When substitutional Sb on the Pb site (SbPb) (site 2 of 2) in PbO (lead(II) oxide) [P63mc, no. 186] (1 in 16) is calculated with DFT (LDA), the substitution energy is 0.50 eV.
When HfVSi2O7 [C2, no. 5] is calculated with DFT-r2SCAN, the largest local spin magnetic moment μ_spin is 2.404 Bohr magnetons.
When AcBr2I (010) [Cmcm, no. 63] (12.2 Å film) is calculated with r2SCAN+SOC (remark: doubtful: it includes the strain energy of another functional's geometry), the surface energy is 0.07 J/m2.
We ran DFT-r2SCAN on a neutral C vacancy (site 4 of 6) in Al4HfZr2C6 [R3m] (52-atom cell) and found that its average DOS within approximately ±0.4 eV of the Fermi level is 0.166 states/eV per atom.